- monoclinic ordered GaP0.5As0.25Sb0.25 [Pm, no. 6], neutral Ga on the As site, calculated in a cell of 32 atoms: DFT-r2SCAN (remark: doubtful) total spin magnetic moment of the cell 0.167 μB, maximum local spin moment 0.021 μB
- YAlO3 [Pnma], Zn substituting for Al, 1 in 8: r2SCAN+D3(BJ)-ATM total spin magnetic moment of the cell 1 μB, maximum local spin moment 0.165 μB
- monoclinic NbSr2N3 [C2/c, no. 15], Hf atom occupying a Nb lattice site, substituted fraction x = 1/4: DFT-PBEsol total spin magnetic moment of the cell 0.996 μB, maximum local spin moment 0.256 μB
- LaCO [C2/m], N substituting for C, 1 in 8: DFT (LDA) (remark: doubtful) total spin magnetic moment of the cell 0.000 μB, maximum local spin moment 0.000 μB
- layered antiperovskite Li7O2Br3 [I4/mmm], neutral Br vacancy (12-fold site), 24-atom cell: DFT-PBEsol total spin magnetic moment of the cell 1 μB, maximum local spin moment 0.024 μB
- rhombohedral Al4C3, Na atom occupying an Al lattice site (1-fold site), 2.78% Na-doped: mTASK (remark: doubtful: the moment doesn't fit the electron count, so bands are partly filled on this k-mesh) total spin magnetic moment of the cell 1.775 μB, maximum local spin moment 0.411 μB
- orthorhombic ordered InP0.4As0.2Sb0.4 [F222, no. 22], Fe atom occupying an In lattice site (next to 4 Sb), substituted fraction x = 1/15: DFT-r2SCAN (remark: doubtful: the moment doesn't fit the electron count, so bands are partly filled on this k-mesh) total spin magnetic moment of the cell 3.667 μB, maximum local spin moment 3.228 μB
- c-Zr3N4, Ni atom occupying a Zr lattice site, substituted fraction x = 1/12: DFT-PBEsol (remark: doubtful) total spin magnetic moment of the cell 1.399 μB, maximum local spin moment 0.687 μB
- ZnGeO3 ilmenite, Nb atom occupying a Ge lattice site, 7.14% Nb-doped: DFT-r2SCAN total spin magnetic moment of the cell 0.926 μB, maximum local spin moment 0.487 μB
- BaSrAg2Te2F2 [P4mm], Bi substituting for Te (site 2 of 2), 1 in 8: DFT-r2SCAN (remark: doubtful) total spin magnetic moment of the cell 0.333 μB, maximum local spin moment 0.087 μB
- rhombohedral ZnNiY2O6 [R-3, no. 148], Al atom occupying a Zn lattice site, substituted fraction x = 1/4: r2SCAN+rVV10 total spin magnetic moment of the cell 1 μB, maximum local spin moment 0.370 μB
- monoclinic double perovskite MoCaSr2O6, K atom occupying a Sr lattice site, substituted fraction x = 1/8: r2SCAN+D3(BJ)-ATM total spin magnetic moment of the cell 1 μB, maximum local spin moment 0.586 μB
- rhombohedral Al5InAs6 [R3, no. 146], neutral As-site vacancy (site 4 of 4), calculated in a cell of 24 atoms: DFT-r2SCAN (remark: doubtful) total spin magnetic moment of the cell 1.002 μB
- trigonal Al4Cu5Ni [P3m1, no. 156], In atom occupying an Al lattice site (site 2 of 4), 25% In-doped: DFT (LDA) (remark: doubtful) total spin magnetic moment of the cell 0.002 μB, maximum local spin moment 0.003 μB
- orthorhombic Mo2BaF8 [Immm, no. 71], neutral Cu at an interstitial site, calculated in a cell of 33 atoms: DFT-r2SCAN (remark: not the ground state) total spin magnetic moment of the cell 19 μB, maximum local spin moment 2.285 μB
- Zn2SiO4-V, Ag atom occupying a Zn lattice site (site 2 of 3), substituted fraction x = 1/8: DFT-r2SCAN total spin magnetic moment of the cell 1 μB, maximum local spin moment 0.465 μB
- monoclinic ordered Cd0.6Hg0.4Se0.4Te0.6 [Cm, no. 8], vanadium atom occupying a Cd lattice site (next to 4 Te), substituted fraction x = 1/9: BEEF-vdW (remark: doubtful: the moment doesn't fit the electron count, so bands are partly filled on this k-mesh) total spin magnetic moment of the cell 2.751 μB, maximum local spin moment 2.357 μB
- MnBiS2Br [C2/m], neutral Bi-on-S antisite (3-fold site), 30-atom cell: DFT-PBEsol (remark: not the ground state) total spin magnetic moment of the cell 29 μB, maximum local spin moment 4.316 μB
- monoclinic ZrSe3 [P21/m, no. 11], Ir atom occupying a Se lattice site (site 3 of 3), substituted fraction x = 1/24: DFT-PBEsol (remark: doubtful: the smearing may have much effect on the result) total spin magnetic moment of the cell 0.000 μB, maximum local spin moment 0.000 μB
- Mg3Ga2Si3N8 [P-4], neutral Ga vacancy (site 1 of 2), 32-atom cell: optPBE-vdW total spin magnetic moment of the cell 3 μB, maximum local spin moment 0.440 μB
- orthorhombic Zn2MgS3 [Pmn21, no. 31], Sb atom occupying a S lattice site (next to 1 Mg and 3 Zn), substituted fraction x = 1/12: DFT (LDA) (remark: doubtful) total spin magnetic moment of the cell 0.328 μB, maximum local spin moment 0.148 μB
- Cs2ZnPo2 [C2/c], Al substituting for Zn, 1 in 6: DFT-PBEsol (remark: doubtful: the moment doesn't fit the electron count, so bands are partly filled on this k-mesh) total spin magnetic moment of the cell 0.778 μB, maximum local spin moment 0.156 μB
- MgVO3 [Cmcm], Ni substituting for Mg, 1 in 6: r2SCAN+rVV10 total spin magnetic moment of the cell 8 μB, maximum local spin moment 1.642 μB
- Ga5Al3N7P [P3m1], Fe substituting for Ga (site 2 of 5), 20% Fe: PBEsol+U+SOC (remark: doubtful: the moment doesn't fit the electron count, so bands are partly filled on this k-mesh) total spin magnetic moment of the cell 4.649 μB, maximum local spin moment 4.101 μB, highest atom-resolved orbital moment mL in absolute value 0.086 μB